Simulation summary

a collision-limit estimate on ωB97M(2)//PBE0-D3(BJ) run on the gas-phase reaction GeH3(OH) → GeH3 + OH (remark: not checked against measurements) finished: maximum possible log10 k∞ at 200 °C, k∞ in s⁻¹ = -29.0, maximum possible log10 k∞ at 300 °C, k∞ in s⁻¹ = -20.9, maximum possible log10 k∞ at 400 °C, k∞ in s⁻¹ = -15.3
rev-vdW-DF2//r2SCAN+rVV10 run on hydroxylated monoclinic HfO2(-111) with 2.3 terminal and 2.3 bridging OH/nm², reaction O-H* + SiMe3(OMe) → O-SiMe3* + MeOH (first ligand exchange), 1.31 nm² surface cell (remark: r2SCAN+rVV10 missed its lab check on barriers; the barrier may be largely the molecule's release from another site; the saddle covers only part of the step) finished: activation energy from the adsorbed state = 0.87 eV, ΔETS with reactants at infinite separation as reference = -0.23 eV, reverse barrier from the adsorbed products = 0.68 eV, overall energy barrier including desorption (largest rise from any state to a later one) = 1.17 eV
LAK ΔSCF on r2SCAN geometries run on amorphous In-Ga-Zn-O (In:Ga:Zn = 1:3:6), nearest metal to an H on metal at an O vacancy holding one H (charge -1; with two electrons trapped on metals) (remark: not checked against measurements; a learned potential made the glass; without the cell's charged background, about 0.2 eV higher per unit of positive charge; some sites may ionize in a larger cell; most sites are probably less stable than at charge +1) finished: mean Ga 2p core-level binding-energy shift over 6 Ga sites (relative to the Ga mean in the defect-free film) = 0.17 eV, lower end of the range of Ga 2p binding-energy shifts ΔEb at 6 Ga sites (zero at the Ga mean of the film without defects) = -0.27 eV, highest Ga 2p core-level shift among 6 Ga sites, relative to the mean Ga 2p binding energy of the defect-free film = 0.50 eV
rev-vdW-DF2 run on TMS-functionalized SiO2(101) (α-cristobalite, 2.4 OTMS and 2.4 OH per nm²), band of the rock of CH3 bonded to Si (mixed with the antisymmetric Si-C stretch of CH3 bonded to Si; skeletal bend at Si bonded to three C and O; the 2nd highest in wavenumber of 3 such; 8 modes per cell), cell area 1.6 nm² (remark: not checked against measurements; one of several forms of this termination) finished: integrated IR absorption intensity per cell, polarised along the surface normal = 7.4 km/mol
HSE06 on r2SCAN+rVV10 geometries run on layered hexagonal (held flat) GaN with Gd on 16.7% of the cation sites, clamped to the wurtzite phase's (0001) plane at +2% biaxial strain, one quasi-random Ga40Gd8N48 cell (remark: not checked against measurements; 4f levels left out) finished: valence band maximum relative to that of the wurtzite film, aligned at the anions = 0.44 eV, lowest unoccupied level with respect to that of the wurtzite film, using the anions for alignment = 0.13 eV
DFT (LDA) run on Hf0.5Zr0.5O2 in the polar orthorhombic Pca2_1 structure with La replacing 12.5% and Ti replacing 6.25% of the cations, charge-balanced by vacancies on 3.12% of the O sites, zero stress, one Hf13Zr13La4Ti2O62 special quasirandom structure (SQS) (remark: not checked against measurements) finished: a-axis lattice constant = 5.196 Å, unit-cell dimension along the b axis = 5.086 Å, unit-cell parameter c = 5.093 Å
RPBE run on intact Ga–O bond near the amorphous Al2O3/amorphous InGaZnO4 interface, 2.3 Å into the amorphous InGaZnO4 from interface 1, total charge 0, reaction: among the atoms of Ga-O + HF, a step that breaks Ga-O and O-H and forms O-H (remark: one path at one site in one model; a more direct path may be much lower; not checked against measurements) finished: saddle-point energy relative to the neutral site and HF at infinite separation = 0.94 eV
transition-state theory on rev-vdW-DF2//r2SCAN+rVV10 run on bare Mo(110), reaction MoCl5 → MoCl4* + Cl* at a full inhibitor layer of butyl(dimethylamino)dimethylsilane (bound by SiMe2(nBu)(NMe2) → SiC8H20N* + ½ H2; 2.0 per nm²), less one molecule per cell,, 1.54 nm² cell, gas at 10 Pa (remark: not checked against measurements; from a constrained structure, not a true saddle; its electronic state is in doubt; other bonds change too; with estimated vibrations) finished: log10 of the site-normalized net reaction rate in s⁻¹ at 250 °C, with competing channels neglected = 4.1, log10 of the site-normalized net reaction rate in s⁻¹ at 400 °C, with competing channels neglected = 4.1, log10 of the site-normalized net reaction rate in s⁻¹ at 550 °C, with competing channels neglected = 4.0
CCSD(T)//ωB97X-D3(BJ) run on the gas-phase dissociative electron attachment e⁻ + SiF4(NH3) → SiF3(NH3)⁻ (as loosely held pieces) + F (remark: not checked against measurements) finished: 0 K thermochemical threshold energy = 4.69 eV
LAK on r2SCAN geometries run on amorphous InGaZnO4 quenched at 270 K/ps, O atom (bonded to 1 Ga and 2 Zn at 1.83 to 1.91 Å), defect-free, melt-quenched sample 3 (remark: such values missed their lab check; a learned potential made the glass) finished: ¹⁷O quadrupolar coupling constant C_Q = 4.88 MHz
RPBE//PBE0-D3(BJ) run on gas-phase reaction HCN → CN + H finished: reaction enthalpy at 298 K = 503.2 kJ/mol
rev-vdW-DF2 run on CH3OH(ads) on Ru(0001) finished: shortest O–Ru bond length between adsorbate and surface = 2.25 Å, C–H bond length in the adsorbate = 1.10 Å, C–O bond length in the adsorbate = 1.45 Å, O–H bond length in the adsorbate = 0.98 Å
HSE06-D3(BJ) on r2SCAN+rVV10 geometries run on H-WSTe/MoSe2 heterobilayer with AbA CaC stacking (top layer Te-W-S from the bottom up), sites labeled bottom to top, uppercase for anions and lowercase for cations, strained to the same lattice parameter (remark: not checked against measurements; sensitive to the layer spacing, which this method didn't relax) finished: relative energy with respect to AbA BcB stacking = -17.20 meV per unit cell
rev-vdW-DF2 run on WO2Cl on Si-terminated tetragonal WSi2(112) finished: shortest W–Si bond length between adsorbate and surface = 2.57 Å, d_min(W_ads-W_surf) = 3.30 Å, shortest O–Si bond length between adsorbate and surface = 1.69 Å, W–Cl bond length in the adsorbate = 2.36 Å, W–O bond length in the adsorbate = 1.93 Å
DFT-HSE06 run on aluminum and fluorine co-doped monoclinic ZrO2 (P21/c) with cation-site and anion-site dopant fractions of 6.25% and 3.12% respectively, zero stress, one Zr30Al2O62F2 special quasirandom structure (SQS) (remark: not checked against measurements) finished: calculated band gap Eg (counting any defect levels) = 5.35 eV
HSE06 on r2SCAN geometries run on amorphous In-Ga oxide (In:Ga = 1:2), O atom (bonded to 2 In and 2 Ga; 3.03 Å from the defect) at an O vacancy (charge 0; the missing O was bonded to 2 In and 2 Ga; nearest metals Ga at 1.8 Å, In at 1.8 Å, Ga at 2.2 Å, In at 2.8 Å and Ga at 3.5 Å) (remark: such values missed their lab check; a learned potential made the glass; includes a lasting rearrangement of the glass) finished: ¹⁷O quadrupolar coupling constant C_Q = -3.62 MHz